Q: What does r2SCAN give for a Ga atom (bonded to 6 O; 3.92 Å from the defect) at an O vacancy (charge 0; the missing O was bonded to 3 Ga; nearest metals Ga at 1.4 Å, Ga at 1.8 Å, Ga at 2.2 Å, Ga at 3.4 Å and Ga at 3.4 Å) in amorphous In-Ga-O with In:Ga = 1:5 (remark: such values missed their lab check; a learned potential made the glass)?
A: The ⁷¹Ga C_Q is 19.2 MHz and the EFG asymmetry parameter η is 0.08.